Computed values

## N absorbed interstitially beneath the Si/Ti mixed-terminated (131) surface of C54-type TiSi<sub>2</sub>, axis order a < b < c, 1.4 N·nm⁻², most stable subsurface site within the first 2.15 Å
RPBE on rescaled rev-vdW-DF2 geometries results
remark: the same calculation in rev-vdW-DF2 missed its lab check on pure metals
absorption energy of N relative to NH<sub>3</sub>(g) − 3/2 H<sub>2</sub>(g) (negative = exothermic): 1.11 eV
relative energy vs. surface N: 1.50 eV

## subsurface interstitial N under the Si-terminated PtSi(011) surface, axes b < a < c, 1.3 N atoms/nm², most stable site 2.37 to 4.73 Å deep
BEEF-vdW on rescaled rev-vdW-DF2 geometries results
remark: the same calculation in rev-vdW-DF2 missed its lab check on pure metals
absorption energy of N relative to NH<sub>3</sub>(g) − 3/2 H<sub>2</sub>(g) (negative = exothermic): 2.46 eV

## N at a subsurface interstitial site of Al-terminated Al<sub>3</sub>Ti(110), 1.4 × 10¹⁴ N atoms/cm², most stable position in the 2.15–5 Å depth range
RPBE on rescaled rev-vdW-DF2 geometries results
remark: the same calculation in rev-vdW-DF2 missed its lab check on pure metals
absorption energy of N relative to NH<sub>3</sub>(g) − 3/2 H<sub>2</sub>(g) (negative = exothermic): 0.41 eV
relative energy vs. surface N: 0.52 eV

## interstitial sulfur impurity just beneath the (110) face of niobium, 1.6 × 10¹⁴ S atoms/cm², most stable position in the 2.15–4.3 Å depth range
BEEF-vdW on rescaled rev-vdW-DF2 geometries results
remark: the same calculation in rev-vdW-DF2 missed its lab check on pure metals
E<sub>abs</sub> (S reference: H<sub>2</sub>S(g) − H<sub>2</sub>(g), exothermic if < 0): -0.33 eV
relative energy vs. surface S: 2.88 eV

## S absorbed interstitially below the stepped Ir(211) surface, 1.4 S atoms/nm², lowest-energy site within 2.15 Å below the surface
RPBE on rescaled rev-vdW-DF2 geometries results
remark: the same calculation in rev-vdW-DF2 missed its lab check on pure metals; a host atom moved far off its site
E<sub>abs</sub> (S reference: H<sub>2</sub>S(g) − H<sub>2</sub>(g), exothermic if < 0): 1.95 eV
relative energy vs. surface S: 3.99 eV

## interstitially dissolved B in the subsurface region of TiSi(210) terminated by Si and Ti, axes b < c < a, 1.0 B atoms/nm², most stable site 2.15 to 4.3 Å deep
rev-vdW-DF2 results
remark: this method missed its lab check on pure metals
absorption energy of B relative to BH<sub>3</sub>(g) − 3/2 H<sub>2</sub>(g) (negative = exothermic): -0.10 eV
relative energy vs. surface B: -0.57 eV

## subsurface interstitial H under the W(100) surface, 1.2 H atoms/nm², most stable site up to 2.15 Å deep
rev-vdW-DF2 results
remark: this method missed its lab check on pure metals
reaction energy ΔE for 1/2 H<sub>2</sub>(g) → absorbed H (ΔE < 0 exothermic): 0.76 eV
relative energy vs. surface H: 1.65 eV

## B absorbed interstitially below the stepped Ru(10-15) surface, 1.0 B atoms/nm², lowest-energy site within 2.15 Å below the surface
rev-vdW-DF2 results
remark: this method missed its lab check on pure metals
absorption energy of B relative to BH<sub>3</sub>(g) − 3/2 H<sub>2</sub>(g) (negative = exothermic): -0.89 eV
relative energy vs. surface B: 0.97 eV